{"compound": "HfZr3O", "space_group": "Pm-3m", "method": "r2SCAN with the coupling to phonons", "electronic heat capacity coefficient γ_el (r2SCAN functional) [mJ/(mol K²)]": 11.38}
{"compound": "DyAuIn2", "space_group": "I4/mmm", "method": "r2SCAN with the coupling to phonons", "electronic heat capacity coefficient γ_el (r2SCAN functional) [mJ/(mol K²)]": 3.84}
{"compound": "C49 HfSi2", "space_group": "Cmcm", "method": "r2SCAN with the coupling to phonons", "electronic heat capacity coefficient γ_el (r2SCAN functional) [mJ/(mol K²)]": 1.90}
{"compound": "Pr2Pt4Al3", "space_group": "#64", "method": "r2SCAN with the coupling to phonons", "electronic heat capacity coefficient γ_el (r2SCAN functional) [mJ/(mol K²)]": 15.75}
{"compound": "SrGa5", "space_group": "#191", "method": "r2SCAN with the coupling to phonons", "electronic heat capacity coefficient γ_el (r2SCAN functional) [mJ/(mol K²)]": 13.97}
{"compound": "Hf4ZnN2", "space_group": "#63", "method": "r2SCAN with the coupling to phonons", "electronic heat capacity coefficient γ_el (r2SCAN functional) [mJ/(mol K²)]": 5.50}
{"compound": "TaGeSi", "space_group": "P3212", "method": "r2SCAN with the coupling to phonons", "electronic heat capacity coefficient γ_el (r2SCAN functional) [mJ/(mol K²)]": 5.39}
{"compound": "Ti4SiC2", "space_group": "#63", "method": "r2SCAN with the coupling to phonons", "electronic heat capacity coefficient γ_el (r2SCAN functional) [mJ/(mol K²)]": 9.47}
{"compound": "La2ZnBi4", "space_group": "#115", "method": "r2SCAN with the coupling to phonons", "electronic heat capacity coefficient γ_el (r2SCAN functional) [mJ/(mol K²)]": 6.48}
{"compound": "Ca2Er3Te6", "space_group": "C2/m", "method": "r2SCAN with the coupling to phonons", "electronic heat capacity coefficient γ_el (r2SCAN functional) [mJ/(mol K²)]": 8.15}
{"compound": "TcCuAl2", "space_group": "#225", "method": "r2SCAN with the coupling to phonons", "electronic heat capacity coefficient γ_el (r2SCAN functional) [mJ/(mol K²)]": 6.87}
{"compound": "Nb2BN", "space_group": "#63", "method": "r2SCAN with the coupling to phonons", "electronic heat capacity coefficient γ_el (r2SCAN functional) [mJ/(mol K²)]": 4.22}
{"compound": "Li2Pd3Au7", "space_group": "#69", "method": "r2SCAN with the coupling to phonons", "electronic heat capacity coefficient γ_el (r2SCAN functional) [mJ/(mol K²)]": 9.52}
{"compound": "Hf5TaC4", "space_group": "#12", "method": "r2SCAN with the coupling to phonons", "electronic heat capacity coefficient γ_el (r2SCAN functional) [mJ/(mol K²)]": 18.27}
{"compound": "ZrRhCu", "space_group": "Cmcm", "method": "r2SCAN with the coupling to phonons", "electronic heat capacity coefficient γ_el (r2SCAN functional) [mJ/(mol K²)]": 6.47}
{"compound": "Tm3N2S", "space_group": "#164", "method": "r2SCAN with the coupling to phonons", "electronic heat capacity coefficient γ_el (r2SCAN functional) [mJ/(mol K²)]": 2.88}
{"compound": "Dy2Hg3", "space_group": "P21/m", "method": "r2SCAN with the coupling to phonons", "electronic heat capacity coefficient γ_el (r2SCAN functional) [mJ/(mol K²)]": 7.31}
{"compound": "Ti4GeSi7", "space_group": "#24", "method": "r2SCAN with the coupling to phonons", "electronic heat capacity coefficient γ_el (r2SCAN functional) [mJ/(mol K²)]": 13.52}
{"compound": "Li2Ni7Ga3", "space_group": "#69", "method": "r2SCAN with the coupling to phonons", "electronic heat capacity coefficient γ_el (r2SCAN functional) [mJ/(mol K²)]": 13.23}
{"compound": "Sc5TiN6", "space_group": "#12", "method": "r2SCAN with the coupling to phonons", "electronic heat capacity coefficient γ_el (r2SCAN functional) [mJ/(mol K²)]": 5.06}
{"compound": "AcGe3", "space_group": "P63/mmc", "method": "r2SCAN with the coupling to phonons", "electronic heat capacity coefficient γ_el (r2SCAN functional) [mJ/(mol K²)]": 6.60}
{"compound": "Pt2CuIn", "space_group": "#123", "method": "r2SCAN with the coupling to phonons", "electronic heat capacity coefficient γ_el (r2SCAN functional) [mJ/(mol K²)]": 2.78}
{"compound": "ScTiN2", "space_group": "#166", "method": "r2SCAN with the coupling to phonons", "electronic heat capacity coefficient γ_el (r2SCAN functional) [mJ/(mol K²)]": 4.50}
{"compound": "LaRuSi", "space_group": "#129", "method": "r2SCAN with the coupling to phonons", "electronic heat capacity coefficient γ_el (r2SCAN functional) [mJ/(mol K²)]": 8.26}